compound  case  functional  remark  result
OH-terminated SiO2(101) (α-cristobalite, single silanols, 4.9 OH nm⁻²)  etch step (*O)2SiF2 + FNO(g) → (*O)SiF3 + *ONO (FNO breaking the Si-O back bond; once the site has reacted with 1 HF), lateral cell size: 1.63 nm²  HSE06-D3(BJ)//r2SCAN+rVV10  r2SCAN+rVV10 missed its lab check on barriers; a lower path may exist  activation energy E_a with respect to the adsorbed reactant state 0.72 eV; E_TS (relative to separated reactants) 0.30 eV; reverse activation energy 0.35 eV
wurtzite GaN alloyed with In at 33.3% of the cation sites  film orientation (0001), 0% biaxial strain, single quasi-random Ga32In16N48 supercell, lowest unconstrained path located for switching 48 formula units  r2SCAN+rVV10  -  V_TS per cation 25.60 Å³; (c/a)_TS 1.652; computed energy band gap (at the transition state) 1.32 eV